- amorphous Ta2O5 film surface with an areal OH density of 4.7/nm², MoO2Cl2 adsorbed on a full inhibitor layer of butylphosphonic acid (bound by BuPO3H2 + OH* → PC4H10O3* + H2O; 4.7 per nm²), lateral cell area: 1.27 nm²: r2SCAN+rVV10 (remark: one patch of a glass that a learned potential made; the slab has a lower form) shortest distance from the molecule's Cl to an inhibitor's H 2.76 Å, vertical position of the precursor's Mo atom relative to the topmost non-hydrogen atom of the unperturbed layer, positive above 0.1 Å, net Bader charge of the adsorbed molecule 0.00 e
- OH-covered wurtzite CoO(0001) (5.7 bridging OH/nm²) as a model for the native oxide on Co, MoCl5 adsorbed on a full inhibitor layer of aniline (bound by aniline + OH* → C6H6N* + H2O; 3.6 per nm²), lateral cell area: 1.40 nm²: r2SCAN+rVV10 (remark: it binds more strongly between the inhibitors; the adsorbed precursor is ionized, so this holds only at about one per cell) shortest distance from the molecule's Cl to an inhibitor's H 2.45 Å, closest Cl···H contact, Cl of the molecule to H of the surface 2.33 Å, vertical position of the precursor's Mo atom relative to the topmost non-hydrogen atom of the unperturbed layer, positive above -0.3 Å, net Bader charge of the adsorbed molecule -0.88 e